Simulation summary

formula  case  theory  remark  result
hydroxylated α-cristobalite SiO2(101) (single silanols, 4.9 OH/nm²)  reaction O-Sn(tBu)(NMe2)2* + NH3 → O-Sn(tBu)(NH2)(NMe2)* + HNMe2 (co-reactant's ligand exchange; following O-H* + Sn(tBu)(NMe2)3 → O-Sn(tBu)(NMe2)2* + HNMe2; the grafted Sn is bonded to one O of the surface), 1.63 nm² cell  RPBE//r2SCAN+rVV10  not checked against measurements  reactant E_ad (negative for exothermic adsorption) -0.31 eV; ΔE_rxn (separated reactants → separated products) -0.39 eV; reaction energy from isolated reactants to adsorbed products (before desorption) -0.45 eV; ΔE_des (gaseous product) 0.06 eV
H-Ge(111) surface with each top Ge atom singly terminated  etch step (*Ge)Ge(OH)3 + H2O(g) → *GeH + Ge(OH)4(g) (H2O breaking the last Ge-Ge back bond; once the site has reacted with 2 H2O), 1.25 nm² cell  HSE06-D3(BJ)//r2SCAN+rVV10 with a ωB97M-V cluster correction  not checked against measurements  initial-state adsorption energy E_ad (negative for binding) -0.45 eV
(2×1) dimer reconstruction of silicon (100) bearing one chemisorbed hydrogen atom on each dimer atom  reaction Si-H* + Si3H8 → Si-SiH2(SiH3)* + SiH4 (ligand exchange on a hydrogen-ended surface), 1.18 nm² cell  HSE06-D3(BJ)//r2SCAN+rVV10  not checked against measurements  reactant E_ad (negative for exothermic adsorption) -0.67 eV; ΔE_rxn (separated reactants → separated products) -0.54 eV; reaction energy from isolated reactants to adsorbed products (before desorption) -0.79 eV; ΔE_des (gaseous product) 0.25 eV